First-principles data

| crystal | system | method | remark | result |
|---|---|---|---|---|
| reaction Ni(dmap)* → Ni* + dmap* on Ni-terminated δ-Ni2Si(100) (axes b < a < c) | dmap: 1-dimethylamino-2-propoxide | optB88-vdW//rev-vdW-DF2 | the same calculation in rev-vdW-DF2 missed its lab check | activation barrier from the adsorbed reactant 1.34 eV |
| dissociation of adsorbed HCN into adsorbed CN and H on the Co/Si-terminated CoSi(100) surface | - | optB88-vdW//rev-vdW-DF2 | the same calculation in rev-vdW-DF2 missed its lab check | activation barrier from the adsorbed reactant 0.67 eV; energy of the transition state relative to the gas-phase reactant -0.53 eV |
| bond scission of adsorbed CH3NH that gives CH3N* and H* on molybdenum (110) | - | r2SCAN+rVV10//rev-vdW-DF2 | the same calculation in rev-vdW-DF2 missed its lab check | activation barrier from the adsorbed reactant 0.37 eV |
| the reaction BHF2* → BHF* + F* on Ru(0001) | - | optB88-vdW//rev-vdW-DF2 | the same calculation in rev-vdW-DF2 missed its lab check; a reactant or product has no intact minimum | activation barrier from the adsorbed reactant 0.70 eV; energy of the transition state relative to the gas-phase reactant -0.21 eV |
| dissociation of adsorbed CH3CH2CH3 into adsorbed CH3CH2CH2 and H on the Al/Ir-terminated IrAl(110) surface | - | RPBE//rev-vdW-DF2 | the reactant is unbound in this method, so this means little | activation barrier from the adsorbed reactant 0.78 eV |
| dissociation of TiBr2* into TiBr* and Br* on the Si-terminated TiSi(210) surface (lattice parameters b < c < a) | - | rev-vdW-DF2 | this method missed its lab check; the saddle has no imaginary mode on a rigid slab; the top lies below the separated reactants or products | activation barrier from the adsorbed reactant 1.03 eV |
| elementary step Al(CH3CH(CH2)CH3)2(Me-amd)* → Al(CH3CH(CH2)CH3)2* + Me-amd* on the mixed Al/Rh termination of RhAl(110) | Me-amd: N,N'-dimethylacetamidinate | optB88-vdW//rev-vdW-DF2 | the same calculation in rev-vdW-DF2 missed its lab check | activation barrier from the adsorbed reactant 0.19 eV; energy of the transition state relative to the gas-phase reactant -1.91 eV |
| bond scission of adsorbed AlF3 that gives AlF2* and F* on rhodium (111) | - | rev-vdW-DF2 | this method missed its lab check | activation barrier from the adsorbed reactant 1.16 eV; energy of the transition state relative to the gas-phase reactant -0.10 eV |
| the reaction CHCHCHCHC* → CHCHCHC* + CH* on Ir(111) | - | RPBE//rev-vdW-DF2 | - | activation barrier from the adsorbed reactant 1.06 eV |
| decomposition SiCl2CH2CHCH2* → SiClCH2CHCH2* + Cl* over Si-terminated PtSi(011), indexed with b < a < c | - | rev-vdW-DF2 | this method missed its lab check | activation barrier from the adsorbed reactant 0.11 eV |
| SiCl3CH3* → SiCl2CH3* + Cl* on the Si-terminated C54-TiSi2(111) surface | - | r2SCAN+rVV10//rev-vdW-DF2 | the same calculation in rev-vdW-DF2 missed its lab check | activation barrier from the adsorbed reactant 0.84 eV; energy of the transition state relative to the gas-phase reactant 0.44 eV |
| dissociation of adsorbed CHNH into adsorbed HCN and H on the Ni/Si-terminated NiSi(111) surface | - | optB88-vdW//rev-vdW-DF2 | the same calculation in rev-vdW-DF2 missed its lab check | activation barrier from the adsorbed reactant 1.42 eV |
| SiH2OCH(CH2N(CH3)2)(CH3)* → dmap* + SiH2* on Cu(111) | dmap: 1-dimethylamino-2-propoxide | r2SCAN+rVV10//rev-vdW-DF2 | the same calculation in rev-vdW-DF2 missed its lab check | activation barrier from the adsorbed reactant 1.01 eV |
| reaction C2H4* → 2 CH2* on Si-terminated hexagonal MoSi2(10-11) | - | rev-vdW-DF2 | this method missed its lab check; a much lower path may exist | activation barrier from the adsorbed reactant 1.51 eV; energy of the transition state relative to the gas-phase reactant 0.06 eV |
| Co(CH3C(O)CHC(CH2)O)* → Co* + CH3C(O)CHC(CH2)O* on Co(0001) | - | RPBE//rev-vdW-DF2 | - | activation barrier from the adsorbed reactant 0.68 eV |
| bond scission of adsorbed Al(CH3)3F that gives Al(CH3)2F* and CH3* on the Al-terminated (110) surface of Al3Ta | - | rev-vdW-DF2 | this method missed its lab check | activation barrier from the adsorbed reactant 0.27 eV |
| the reaction CH2CNCH2* → CH2CN* + CH2* on Si-terminated NiSi2(111) | - | rev-vdW-DF2 | this method missed its lab check | activation barrier from the adsorbed reactant 0.99 eV |
| CH2NH2* fragmentation step giving CH2* + NH2* on an Ni(111) slab | - | r2SCAN+rVV10//rev-vdW-DF2 | the same calculation in rev-vdW-DF2 missed its lab check | activation barrier from the adsorbed reactant 1.02 eV |
| reaction Rh(acac)3* → Rh(CH3C(O)CHC(CH2)O)(acac)2* + H* on Si-terminated MnP-type RhSi(011) (axes b < a < c) | acac: acetylacetonate | RPBE//rev-vdW-DF2 | the barrier may be too low, as DFT didn't follow the whole path; the reactant is unbound in this method, so this means little | activation barrier from the adsorbed reactant 1.00 eV |
| reaction Al(CH3CH(CH2)CH3)3Cl* → Al(CH3CH(CH2)CH3)2Cl* + CH3CH(CH2)CH3* on Al-terminated γ-TiAl(110) | - | r2SCAN+rVV10//rev-vdW-DF2 | the same calculation in rev-vdW-DF2 missed its lab check; only an estimate, as no saddle converged; the slab's lower magnetic state isn't used | activation barrier from the adsorbed reactant 0.46 eV |
| CH2N_ad → CH2_ad + N_ad on TaN(10-11) (ε phase, N termination) | - | RPBE//rev-vdW-DF2 | - | activation barrier from the adsorbed reactant 1.46 eV |
| H atom transfer from adsorbed CH3CH2CH2CH to the Al-terminated RuAl(100) surface, leaving CH3CH2CH2C* | - | rev-vdW-DF2 | this method missed its lab check | activation barrier from the adsorbed reactant 1.43 eV |
| reaction acac* → CH3CCHC(CH3)O* + O* on Al/Ni-terminated NiAl(110) | acac: acetylacetonate | optB88-vdW//rev-vdW-DF2 | the same calculation in rev-vdW-DF2 missed its lab check | activation barrier from the adsorbed reactant 0.58 eV |
| H atom transfer from adsorbed NH2 to the Si-terminated CoSi2(111) surface, leaving NH* | - | optB88-vdW//rev-vdW-DF2 | the same calculation in rev-vdW-DF2 missed its lab check | activation barrier from the adsorbed reactant 1.51 eV |